Simulation summary

According to r²SCAN+rVV10+SOC, V<sub>Cu</sub><sup>0</sup> in Ir<sub>2</sub>NiCu<sub>2</sub>Al<sub>3</sub> in Cmm2, orthorhombic (32 atoms/cell) has a DOS near E<sub>F</sub> (about ±0.4 eV) of 0.486 states/eV per atom. According to HSE06+D3, LuInI<sub>6</sub> in C2, monoclinic has a volume per atom of 43 Å^3/atom.